Simulation summary

We ran ωB97X-D3(BJ) on the gas-phase reaction between MoOCl4 and HF yielding the addition product Mo(OH)Cl4F and found that its net atomic charge of Mo in the product from Hirshfeld population analysis is 0.85 e.

When the gas-phase oxidative addition Mo(CH2CHCH2)Cp(CO) + CH4 → MoH(CH2CHCH2)(CH3)Cp(CO) is calculated with ωB97X-D3(BJ) (remark: the path may end in a higher isomer of the product), the net atomic charge of Mo in the product from Hirshfeld population analysis is 0.42 e.